First-principles data

r2SCAN run on ScHfIrCo in F-43m, (110) surface, 4.5 Å film finished: workfunction = 3.89 eV
WC run on ZrO2, (001) film, about 8 Å thick, with Se for the outermost O finished: IP = 5.91 eV
HISS run on (001)-oriented tetragonal YZr4N4 surface in I4/m, no. 87, 9.1 Å film finished: calculated electronic band gap = 0.00 eV
rVV10 run on TaMoS3Se in Cm, sheet, 2 layers (remark: doubtful) finished: workfunction = 5.86 eV
r2SCAN+rVV10 run on trigonal ZrPt2S2Te4 in P3m1, no. 156, phosphorus on the sulfur site (PS) (site 2 of 2), 1 in 8 finished: density of states N(E) averaged over approximately EF ± 0.4 eV = 0.280 states/eV per atom
r2SCAN run on Pd5Se4 in P21/c finished: volume = 18.8 Å3/atom
vdW-DF3-opt2 run on (10-10)-oriented trigonal TiNb2Ru3 surface in P-3m1, no. 164, 7.6 Å film finished: density of states N(E) averaged over approximately EF ± 0.2 eV = 0.873 states/eV per atom
r2SCAN run on CrCoPt2 in I4/mmm, (100) surface, 3.7 Å film (remark: not the ground state) finished: surface energy σ = 2.11 J m⁻²
PBEsol run on (100)-oriented tetragonal La2ScGe2 surface in P4/mbm, no. 127, 7.5 Å film finished: density of states N(E) averaged over approximately EF ± 0.2 eV = 1.286 states/eV per atom
LDA run on (100)-oriented tetragonal UAsS surface in I4/mmm, no. 139, 3.8 Å film finished: workfunction = 4.71 eV
PBEsol run on tetragonal Sr5SSe4 in I4/mmm, no. 139 finished: formation energy from the elements = -2.10 eV/atom
MACE-MPA-0 (machine-learned potential) run on Hf2CoGe2 in P4/mbm, (100) surface, 12.4 Å film finished: surface energy σ = 1.83 J m⁻²
r2SCAN run on (100)-oriented tetragonal TaGa2Al surface in I4/mmm, no. 139, 3.8 Å film (remark: doubtful) finished: density of states N(E) averaged over approximately EF ± 0.2 eV = 0.899 states/eV per atom
r2SCAN+SOC run on IrIn3 in Cmcm finished: density of states N(E) averaged over approximately EF ± 0.4 eV = 0.367 states/eV per atom
AM05 run on trigonal In2GaP2As in P-3m1, no. 164 finished: calculated electronic band gap = 0.00 eV
optB88-vdW run on RbTlIn2Cl4 in P2/m (remark: doubtful) finished: electron effective mass = 0.41 m₀
r2SCAN run on rhombohedral TlSbO3 in R-3, no. 148, fluorine on the oxygen site (FO), 1 in 18 finished: total spin moment ms of the cell = 1 Bohr magnetons, maximum spin magnetic moment on a single atom = 0.149 Bohr magnetons
HSE06 run on hexagonal HfZrSbAs in P63mc, no. 186, neutral antimony-site vacancy (VSb), 32-atom cell finished: density of states N(E) averaged over approximately EF ± 0.4 eV = 0.324 states/eV per atom
rVV10 run on Hf2SnSe5Te in Cm, neutral Sn interstitial, 27-atom cell finished: density of states N(E) averaged over approximately EF ± 0.4 eV = 0.275 states/eV per atom
HSE06 run on Mg2VO3 in C2/m, neutral O vacancy (next to 3 Mg and 3 V), 48-atom cell finished: calculated widest gap in the density of states around EF = 2.844 eV, calculated energy of the lowest unoccupied state relative to the highest occupied state = 2.844 eV, total spin moment ms of the cell = 0.000 Bohr magnetons, maximum spin magnetic moment on a single atom = 2.317 Bohr magnetons
HSE06 run on Ni4Au2Si7 in C2/m finished: calculated electronic band gap = 0.00 eV
PBEsol run on Hf6GaBi2 in P-62m finished: formation energy from the elements = -0.32 eV/atom
r2SCAN+D3(BJ) run on Sb4STe5 in C2/m finished: volume = 31.4 Å3/atom
rev-vdW-DF2 run on (100)-oriented tetragonal Sc2Ge surface in P4/nmm, no. 129, 10.1 Å film finished: density of states N(E) averaged over approximately EF ± 0.2 eV = 1.135 states/eV per atom